DFT results

1. Fe9Mn2Pt in #10, copper dopant on a manganese site, on 1 of 6 sublattice sites: PBEsol density of states within about 0.4 eV of the Fermi energy 1.108 states/eV per atom, spin polarisation in the vicinity of the Fermi level 14.04 %, total spin magnetic moment of the cell 68.09 Bohr magnetons, largest atomic spin magnetic moment 2.469 Bohr magnetons